Crystal; Symmetry; System; Functional; Remark; Result
monoclinic Ga₂O₃; -; (Fe_Ga + Hf_Ga) complex, net charge +1, electron spin 5/2, host Ga sites with 6 bonds to O averaging 2.00 Å and 6 averaging 2.00 Å, symmetry close to C1; HSE06; -; "combined contribution of all iron atoms to the net spin magnetisation 4.30 electrons; combined contribution of all gallium atoms to the net spin magnetisation 0.03 electrons; combined contribution of all hafnium atoms to the net spin magnetisation 0.00 electrons; combined contribution of all oxygen atoms to the net spin magnetisation 0.66 electrons"
initially bare NbN(100), after replacing 10.3 N per nm² by O; -; removal of one surface atom as Nb(g), 0.78 nm² cell; rev-vdW-DF2//r2SCAN+rVV10; "not checked against measurements; a rebuilt layer, which a real surface needn't reach; an upper bound"; E_removal (easiest site found, any ligands from the surface) 8.40 eV
aqueous cleavage of the Si-H bond of SiH-H on an edge of a ten-atom cage cut from silicon and capped with H, as on a (100) face (a cluster model of silicon) by OH⁻ with N(CH3)4⁺; -; 3 extra explicit H2O, [preassociated etchant] = 1 M, associative mechanism; r2SCAN-D4/SMD//B3LYP-D4; "this method missed its lab check; the change with temperature is unreliable; B3LYP-D4 and ωB97M-V disagree, so the saddle may be misplaced"; lg(k/s⁻¹) per bond from Eyring theory at 80 °C and c(preassociated etchant) = 1 mol/L 3.1
substrate-free TiO₂ film (tetragonal rutile, P42/mnm) with (110) orientation and 6 layers of cations; -; 2×1 surface cell, unpassivated surfaces, 1 Al_Ti and 1 F_O co-doping per 38 Å² supercell, dopants in the next-to-outermost cation layer; r2SCAN+rVV10; "not checked against measurements; the k-mesh can miss a band edge"; "E_vac − E_VBM at the surface closest to the dopants 7.47 eV; ionisation energy of the far face 7.57 eV; electron affinity χ on the dopant side 5.20 eV; χ (surface far from the dopants) 5.29 eV; theoretical E_gap (counting any surface states) 2.3 eV"
amorphous oxide with a metal composition of In:Ga:Zn = 4:2:3; -; "O atom (bonded to 1 In and 2 Zn; 3.08 Å from the defect) at an O vacancy holding one H (charge -1; as H on metal; the missing O was bonded to 1 In, 1 Ga and 2 Zn; nearest metals Zn at 1.6 Å, Ga at 1.7 Å, Zn at 2.0 Å, In at 2.6 Å and Zn at 3.2 Å)"; HSE06 on r2SCAN geometries; "such values missed their lab check; a learned potential made the glass; it may ionize in a larger cell; metals trap two of the electrons, and in HSE06 such forms are almost never as stable as charge +1"; ¹⁷O quadrupole coupling constant (C_Q) 5.15 MHz
the reaction SiH2I2* → SiHI2* + H* on Si-terminated TaSi2(10-12) precovered with 7.9 CH3O per nm²; -; 1.53 nm² cell; rev-vdW-DF2; "this method missed its lab check on clean surfaces' barriers; the surface itself rearranges; the layer rearranges into a lower form than its reference; an adsorbed state may be short-lived; it may split as it lands; the layer has a lower arrangement that the search missed; counts from the reactant's rearranged layer; the top may be too high, as its layer is in a higher form than the reactant's; the search may have missed a lower arrangement of the layer; may include a further rebuilding of the surface"; energy barrier for the surface reaction from the adsorbed initial state 1.47 eV
Nb₂O₅ in the amorphous state; -; one triplet O2 molecule, lowest-energy site in one cell, centered 2.87 Å from the nearest atom of the pristine glass, shortest O–O contact 2.92 Å; PBE0-D3(BJ) on r2SCAN+rVV10 geometries; "not checked against measurements; a learned potential made the glass; the search can miss sites where the gas takes an electron or reacts"; incorporation energy E_inc (free-gas reference, negative means bound) -0.17 eV
product complex for the gas-phase ligand-exchange reaction Co(CH₂CHCH₂)(CO)₃ + SiCl₄ → CoCl(CO)₃ + SiCl₃CH₂CHCH₂; -; total electron spin 0; PW6B95-D3(BJ)//ωB97X-D3(BJ) (ωB97X-V for some structures); not checked against measurements; enthalpy change from the free reactants at 298 K 4.3 kJ mol⁻¹
monoclinic HfO₂; P2₁/c, no. 14; (Sr_Hf + Hᵢ) complex, charge 0, spin 1/2, about C1 symmetry, nucleus: Hf with 7 O at 2.04 to 2.23 Å, 3.06 Å from the atom with the most spin; PBEsol on HSE06 geometries; this charge is never the stable one; integrated spin magnetization in the atom's Voronoi volume -0.003 electrons
the gas-phase protolysis W(NH2)3Cl3 + NH3 → W(NH2)4Cl2 + HCl; -; -; transition-state theory with Eckart tunneling on PW6B95-D3(BJ)//ωB97X-D3(BJ) (ωB97X-V for some structures); the same calculation in ωB97M-V missed its lab check on rates; "log₁₀[k∞(100 °C)/(cm³ molec⁻¹ s⁻¹)] -18.0; log₁₀[k∞(200 °C)/(cm³ molec⁻¹ s⁻¹)] -16.9; log₁₀[k∞(300 °C)/(cm³ molec⁻¹ s⁻¹)] -16.2; log₁₀[k∞(400 °C)/(cm³ molec⁻¹ s⁻¹)] -15.7"
bare NiSi(010), in the setting Pnma, whose b is the shortest axis; -; "C atom (bonded to 2 H, N and C; one of 6 alike) of intact adsorbed Ta(NtBu)(NEt2)3, coverage 0.44 per nm²"; RPBE ΔSCF on r2SCAN+rVV10 geometries; "not checked against measurements; the thin slab distorts; the surface is metastable, as it has a lower form"; core-level C 1s binding-energy shift (relative to C bonded to 2 H, N and C in gaseous Ta(NtBu)(NEt2)3, a mean over 6 such atoms, after adding the adsorbate-free surface's work function) 0.09 eV
Ge dangling bond (backed by two Si and one Ge) with added NH2 near the interface of SiO2 on relaxed Si0.25Ge0.75(001); -; located in Si₀.₂₅Ge₀.₇₅, interface 1 at a distance of 1.4 Å; HISS; "one site in one model; shallow levels aren't counted; a lower structure may be missing; the passivant also bonds to other atoms; its depth differs with its charge"; stable charge state for EF from EV to EC in Si₀.₂₅Ge₀.₇₅ 0.00 e
one Pt atom on free-standing pristine monolayer 1H-WSe2, at 6% biaxial tension; -; -; r2SCAN+rVV10; "not checked against measurements; a trap on the path costs more to leave"; energy barrier for passing through the monolayer from the landing site 0.99 eV
SiH₃/Cl-covered δ-Ni₂Si(100) (b < a < c, Ni-terminated, 5.7 Cl/nm²); -; surface cell area 1.05 nm²; rev-vdW-DF2; this method missed its lab check on clean surfaces; "formation energy relative to SiH₄(g) and H₂(g) -1.31 eV; shift in adsorption energy vs. the clean surface (positive if weaker) 0.56 eV"
Ta2C; P-3m1; Os on C's site, rich limits set by the pure elements or spontaneous vacancies, ignoring other compounds; RPBE on r2SCAN geometries; not checked against measurements; "Os impurity formation energy in the Ta-rich limit, referenced to bulk Os 5.35 eV; Os impurity formation energy in the C-rich limit, referenced to bulk Os 7.33 eV"
amorphous oxide with a metal composition of In:Ga:Zn = 5:1:6; -; "Zn atom (bonded to 4 O; 3.97 Å from the defect) at interstitial H (charge -1; as a hydroxyl; nearest metals Zn at 2.3 Å, Zn at 2.4 Å, Zn at 2.5 Å, In at 2.9 Å and Zn at 2.9 Å)"; r²SCAN; "such values missed their lab check; a learned potential made the glass; it may ionize in a larger cell; metals trap two of the electrons, and in HSE06 such forms are almost never as stable as charge +1; includes a lasting rearrangement of the glass"; "⁶⁷Zn quadrupole coupling C_Q (eQV_zz/h) 19.1 MHz; asymmetry parameter of the nuclear quadrupole interaction 0.12"